Calculated properties

At the ωB97X-D3(BJ) level, gaseous SbH2(NiPr2)⁻ (doublet, anion of: (diisopropylamido)dihydridoantimony) (remark: the ion is at best metastable) shows a net Hirshfeld charge on the Sb atom of -0.14 e, a lowest partial atomic charge (Hirshfeld) on a lone hydrogen attached to the central antimony of -0.17 e, a highest Hirshfeld atomic charge of a terminal hydrogen bound to the central antimony of -0.09 e, a ligand charge (Hirshfeld), diisopropylamido of -0.60 e, a Hirshfeld atomic spin population of antimony of 0.60 and a lowest Hirshfeld spin on a single terminal H at the Sb centre of 0.01.
According to ωB97X-D3(BJ), gaseous SbCl3(OMe2)⁺ (doublet, cation of: trichloro(dimethyl ether)antimony) has a net Hirshfeld charge on the Sb atom of 0.65 e, a lowest Cl Hirshfeld atomic charge of -0.02 e, a highest net charge on an individual chlorine atom from Hirshfeld population analysis of -0.01 e, a net Hirshfeld charge on the coordinated Me₂O of 0.38 e, a Hirshfeld atomic spin population of antimony of 0.39 and a lowest Hirshfeld spin population among the chlorine atoms of 0.08.